Computed values

Compound & Symmetry & Case & Functional & Remark & Surface formation energy [J/m^2] \\
\hline
Ta3VN4 & P-6m2 & (10-10) surface & r²SCAN & - & 2.8 \\
Mn3Al & I4/mmm & (112) surface & r²SCAN & - & 1.7 \\
tetragonal CdGa$_2$P$_4$Si & #121 & (103) surface plane & r²SCAN & - & 0.9 \\
triclinic F$_{27}$H$_{24}$Mg$_8$N$_6$RuTl$_3$ & #1 & (110) surface plane & r²SCAN & may be polar & 0.8 \\
monoclinic vanadyl arsenate & #9 & (010) surface plane & r²SCAN & - & 0.8 \\
tetragonal Al$_{12}$K$_3$N$_{10}$O$_4$ & #111 & (001) surface plane & r2SCAN+rVV10 & - & 0.1 \\
tetragonal AgAl$_2$CuSe$_4$ & #121 & (001) surface plane & r²SCAN & - & 0.3 \\
tetragonal ordered GeTe$_{0.5}$S$_{1.5}$ & #82 & (001) surface plane & r²SCAN & - & 0.4 \\
half-Heusler MgNiSb & F-43m & (110) surface, no spin & r2SCAN+rVV10 & - & 1.3 \\
monoclinic Cu$_3$Ir$_8$Li$_4$Sb$_4$Sc$_3$Sn$_6$Zr$_7$ & #8 & (40$\bar{1}$) surface plane & r²SCAN & may be polar & 1.7 \\
orthorhombic GeLaMg & #63 & (010) surface plane & r²SCAN & - & 0.1 \\
tetragonal ordered MgSn$_{0.6}$Si$_{0.4}$P$_2$ & #82 & (310) surface plane & r2SCAN+rVV10 & - & 0.9 \\
HfOSe & P4/nmm & (001) surface & r2SCAN+rVV10 & - & 0.3 \\
ScCuSb & P63mc & (11-20) surface & GGA-PBEsol & - & 1.2 \\
tetragonal BaGaNiO & #129 & (001) surface plane, treated as non-magnetic & r²SCAN & - & 0.4 \\
orthorhombic BGe$_2$Ni$_{11}$Te$_3$ & #38 & (001) surface plane & r²SCAN & - & 0.2 \\
tetragonal iron germanide & #123 & (212) surface plane & r²SCAN & perhaps lowered by a distortion & 0.3 \\
hexagonal PPtSc & #189 & (30$\bar{3}$2) surface plane & r²SCAN & - & 1.2 \\
tetragonal Al$_{14}$V & #136 & (101) surface plane & r²SCAN & - & 1.0 \\
BaLa2ZnO5 & I4/mcm & (112) surface & r²SCAN & - & 1.0 \\
hexagonal CoTc$_3$ & #194 & (30$\bar{3}$1) surface plane & r²SCAN & - & 3.0 \\
WRe3C2 & P-6m2 & (10-10) surface & r²SCAN & - & 3.6 \\
monoclinic As$_{32}$Mg$_{15}$NiSi$_{16}$ & #3 & (10$\bar{2}$) surface plane & r²SCAN & may be polar & 0.9 \\
cubic Cu$_4$MgSc$_3$ & #229 & (110) surface plane & r²SCAN & - & 1.3 \\